First-principles data

compound & theory & minimum interfacial distance [Å] & interface dipole (ID) [eV] \\
\hline
Fm-3m DyH2(111) on F-43m SiGe(110) & r²SCAN+rVV10 & 2.73 & -2.14 \\
cubic Au(111) on top of trigonal Si$_3$N$_4$(10$\bar{1}$0) & r²SCAN+rVV10 & 2.05 & -0.00109 \\